Simulation summary

Compound; Symmetry; Method; Remark; K/μ; Compressional wave velocity [km s⁻¹]; Speed of sound (transverse waves) [km s⁻¹]; Average acoustic velocity [km s⁻¹]; Debye temperature (Θ_D) [K]; Lower limit of lattice thermal conductivity [W m-1 K-1]
Co12 Nd2 P7; P-6; DFT (r2SCAN); metallic, and in good metals electrons carry most of the heat; 1.81; 6.51; 3.67; 4.08; 527; 1.4